Simulation summary

[SCAN] monoclinic Y2WMoSi2C (Cm), +2% uniaxial strain along [001], other dimensions held: electronic density of states near the Fermi level (within about 0.2 eV) = 0.245 states/eV per atom
[rMS-RPBEl] SrTiNiAs2 (I-4m2), on the lattice of SrVNiAs2: electronic density of states near the Fermi level (within about 0.2 eV) = 0.186 states/eV per atom
[HSE12s] monoclinic Fe3Pt2Ni (C2/m): electronic density of states near the Fermi level (within about 0.2 eV) = 0.326 states/eV per atom, spin polarization around the Fermi energy = -32.89 %, largest local magnetic moment (spin contribution) = 3.528 μB
[LDA] UAsTe (P4/nmm), +4.5% biaxial strain in the (001) plane: electronic density of states near the Fermi level (within about 0.2 eV) = 3.011 states/eV per atom, spin polarization around the Fermi energy = 87.41 %, largest local magnetic moment (spin contribution) = 1.969 μB; vs expt.: unstrained UAsTe (I4/mmm): ordered moment 1.29 μB (for U, neutron diffraction)
[LDA] rhombohedral Y2Hf2Rh3 (R-3m): electronic density of states near the Fermi level (within about 0.2 eV) = 0.654 states/eV per atom
[r²SCAN] MnB4 (Pnnm), +2.25% uniaxial strain along [100]: electronic density of states near the Fermi level (within about 0.2 eV) = 0.122 states/eV per atom, spin polarization around the Fermi energy = -19.01 %, largest local magnetic moment (spin contribution) = 0.706 μB, strain energy per atom = 5.623 meV per atom, axial stress under uniaxial loading (tensile positive) = 11.19 GPa
[PBEsol] tetragonal Fe4Pt3Ni (I4/mmm): electronic density of states near the Fermi level (within about 0.2 eV) = 0.644 states/eV per atom, spin polarization around the Fermi energy = -42.59 %, largest local magnetic moment (spin contribution) = 2.784 μB
[MS0] beta-Sn (I41/amd): electronic density of states near the Fermi level (within about 0.2 eV) = 0.450 states/eV per atom, mean Fermi velocity ⟨vF⟩ = 13.32 10⁵ m/s, energy difference ΔE relative to the diamond-type (A4) structure = 12.04 meV per atom
[PBEsol] cubic ErPdAs (F-43m), on the lattice of ErPdSb: electronic density of states near the Fermi level (within about 0.2 eV) = 2.851 states/eV per atom, mean Fermi velocity ⟨vF⟩ = 0.625 10⁵ m/s, spin polarization around the Fermi energy = -90.70 %, largest local magnetic moment (spin contribution) = 2.601 μB
[HSE06] tetragonal Pt4PdNi5 (P4/mmm): electronic density of states near the Fermi level (within about 0.2 eV) = 0.362 states/eV per atom, spin polarization around the Fermi energy = -41.96 %, largest local magnetic moment (spin contribution) = 1.255 μB
[r2SCAN-L] rhombohedral Ti3Cr2C2N3 (R3m): electronic density of states near the Fermi level (within about 0.2 eV) = 0.403 states/eV per atom, spin polarization around the Fermi energy = 24.38 %, largest local magnetic moment (spin contribution) = 2.502 μB
[MS-B86bl] tetragonal HfPd2In (P4/mmm), -0.8% biaxial strain in the (001) plane: electronic density of states near the Fermi level (within about 0.2 eV) = 0.477 states/eV per atom, mean Fermi velocity ⟨vF⟩ = 4.494 10⁵ m/s, strain energy per atom = 1.333 meV per atom, mean in-plane stress σ∥ (positive = tensile) = -1.332 GPa
[PBEsol] tetragonal Ta4VMn5 (P4/mmm): electronic density of states near the Fermi level (within about 0.2 eV) = 0.307 states/eV per atom
[LDA] SnAu2GeP4 (I-42m): electronic density of states near the Fermi level (within about 0.2 eV) = 0.372 states/eV per atom
[r2SCAN+rVV10] Ni3Fe (I4/mmm), on the lattice of Ni3Al (remark: doubtful: the average over energy may be far from the value at the Fermi level itself, and can even change the other way): electronic density of states near the Fermi level (within about 0.2 eV) = 0.880 states/eV per atom
[PBEsol] SnInO4 (I-4m2): electronic density of states near the Fermi level (within about 0.2 eV) = 1.175 states/eV per atom
[PBEsol] tetragonal NpBr4 (I41/amd), +2.25% biaxial strain in the (100) plane (remark: doubtful): electronic density of states near the Fermi level (within about 0.2 eV) = 1.506 states/eV per atom, spin polarization around the Fermi energy = 100 %
[r²SCAN] tetragonal Hf7Mo (I4/mmm): electronic density of states near the Fermi level (within about 0.2 eV) = 1.451 states/eV per atom
[HSE06] tetragonal BaZrP2 (P4/nmm): electronic density of states near the Fermi level (within about 0.2 eV) = 0.062 states/eV per atom
[PBEsol] NbO (Pm-3m), +2.25% shear strain between [001] and [110]: electronic density of states near the Fermi level (within about 0.2 eV) = 0.380 states/eV per atom, strain energy per atom = 2.203 meV per atom, shear stress σs = 2.614 GPa
[LAK] orthorhombic RuNiCu5Al (Pmm2): electronic density of states near the Fermi level (within about 0.2 eV) = 0.715 states/eV per atom
[r²SCAN] trigonal BaCdIrZn6 (P3m1): electronic density of states near the Fermi level (within about 0.2 eV) = 0.412 states/eV per atom
[v2-sregTM] Ta2SiC (P63/mmc): electronic density of states near the Fermi level (within about 0.2 eV) = 0.326 states/eV per atom
[rMS-RPBEl] CuGePS (R3m), +3% shear strain between [0001] and [1-100]: electronic density of states near the Fermi level (within about 0.2 eV) = 0.044 states/eV per atom